hexagonal HLaSe (space group P6̄m2) by r²SCANh → atomic volume 19.9 Å³/atom
cubic GeO₆Sr₂Zr(100) slab (space group Fm3̄m) by DFT-r2SCAN → surface energy σ 1.26 J/m^2
tetragonal IrO₆Sc₂ (space group P4₂/mnm) by DFT-r2SCAN → bulk modulus B0 195 GPa
tetragonal Li₁₀Na₂SbSn₃ (space group P4/mmm) by r²SCAN, from the optical spectrum → free-carrier plasma energy 4.12 eV
half-Heusler LaPtBi (space group F-43m) by DFT-r2SCAN → density ρ 10.80 g/cm^3, E_hull (compound itself excluded from the hull) -72 meV/atom, E_coh 5.13 eV atom⁻¹, D(EF) 0.01 per eV per atom
orthorhombic Ge₃SeTe₂(201) slab (space group Pnma) by r²SCAN+rVV10 (remark: perhaps lowered by a distortion) → surface energy σ 0.30 J/m^2
cubic AgZr₃(211) slab (space group Pm3̄m) by r²SCAN+rVV10 → surface energy σ 1.97 J/m^2
InGeSiP (space group Pmc21) by r²SCAN+rVV10 → theoretical energy gap 0.95 eV
monoclinic Al₂N₃OP (space group P2₁/m), temperature: 300, grain: 20 by DFT-r2SCAN → maximum directional lattice thermal conductivity at room temperature from the Boltzmann transport equation with r2SCAN 132.91 W/(m·K), directionally averaged lattice thermal conductivity κl at room temperature for a monoisotopic composition (Peierls–Boltzmann equation, r2SCAN) 80.57 W/(m·K), Γ_4ph/Γ_total of heat-carrying phonons at room temperature (r2SCAN, BTE) 3.1 %, r2SCAN BTE mean free path Λ50 at 50% thermal conductivity accumulation at room temperature 121.1 nm, κL along a at room temperature (BTE, r2SCAN) 54.16 W/(m·K), b-axis κl at room temperature obtained by solving the BTE with the r²SCAN functional 132.91 W/(m·K)
tetragonal Ba₄Ga₄KMg₄Na₃Se₁₆ (space group I4̄) by DFT-r2SCAN (remark: without LO-TO splitting) → highest optical phonon frequency at Γ 340 cm⁻¹
rhombohedral MgNiO₂ (space group R3̄m), temperature: 300, grain: 20, mass of: Mg, mass: 58.7 by Boltzmann equation in r²SCAN+U, with Mg's mass set to 58.7 → mean relative phonon linewidth at room temperature (BTE, r2SCAN+U, one element's mass changed) 1.66 %, interband tunnelling share of the lattice thermal conductivity at room temperature (Boltzmann equation, r²SCAN+U, modified mass for one element) 0.99 %, 4ph share of the total scattering rate of heat-carrying phonons at room temperature (r2SCAN+U phonon BTE, mass substitution on one element) 5.6 %, mean free path above which phonons carry half of the heat at room temperature (Boltzmann transport equation, r²SCAN+U, altered mass for one element) 76.4 nm
rhombohedral HoSe₂Tl (space group R3̄m) by r²SCAN+rVV10 → density ρ 7.75 g/cm^3, E_hull (compound itself excluded from the hull) -56 meV/atom [experiment: HoSe2Tl (monoclinic): density 7.4 g/cm³ (X-ray)]
tetragonal BaKO₆WY(111) slab (space group P4₂/mmc) by r²SCAN+rVV10 → surface energy σ 1.42 J/m^2
tetragonal CdS (space group P4/nmm) by r²SCAN+rVV10, averaged at 300 K → mean hole effective mass mh* 1.44 m_0 [experiment: CdS (phase not stated): hole mass 0.8 m_e (weighted average)]
tetragonal Al₆Co₅Fe₅Si₄ (space group I4̄) by DFT-PBEsol → G-modulus 147 GPa, Young modulus 363 GPa
orthorhombic GaLaO₃ (space group Pnma), wavelength: 193, thickness: 2000, diameter: 50, bias: 3, gap: HSE06, bands: hse06 by a photodiode's simulation (drift-diffusion, with HSE06's gap and carriers and r²SCAN's spectrum) → photodiode cut-off frequency 5.35 GHz, quantum efficiency under 193 nm illumination 100 %, η × f_3dB 5.35 GHz, saturation current density J_sat 986.9 A/cm²